DFT results

* pristine W(110), reaction [C2H3O2]* + Zr(NMe2)4 → NMe2* + [C2H3O2]Zr(NMe2)3* (Zr(NMe2)4 = tetrakis(dimethylamido)zirconium) at a full inhibitor layer of acetic acid (bound by AcOH → C2H3O2* + ½ H2; 7.4 per nm²), 1.48 nm² cell: optB88-vdW//r²SCAN+rVV10 (remark: not checked against measurements; from a constrained structure, not a true saddle) apparent barrier (transition state vs. separated reactants) 6.79 eV, ΔE‡ (from the adsorbed state) 7.57 eV